formula & symmetry & case & functional & mean lattice thermal conductivity at 300 K [W/(m K)] & lattice thermal conductivity across the c axis at 300 K [W/(m K)] & lattice thermal conductivity along the c axis at 300 K [W/(m K)] & mean lattice thermal conductivity at 300 K with a single isotope of each element [W/(m K)] & experiment \\
\hline
alpha-quartz SiO2 & P3221, No. 154 & +2% biaxial strain in the (0001) plane & PET-OMAD-S (machine-learned potential) & 3.972 & 3.371 & 5.175 & 3.980 & unstrained SiO2 (quartz, P3121): thermal conductivity = 9 W/(m K); unstrained SiO2 (α-quartz, P3121): thermal conductivity = 7.5 W/(m K) (in the basal plane, 250 K), thermal conductivity = 10.7 W/(m K) (single crystal, along c, 323 K) \\